Within r2SCAN+rVV10, a single Pd adatom on monolayer 1T-PtSe2 is found to have a shortest adatom–Se bond length at the saddle point of the hop with the lowest activation energy of 2.43 Å, a height above the topmost atom of the clean surface at the saddle point of the lowest-barrier hop of 1.59 Å, a q_Bader at the saddle point of the easiest hop of 0.10 e and an adatom spin moment magnitude (Hirshfeld) at the lowest-barrier hopping saddle point of 0.00 μ_B.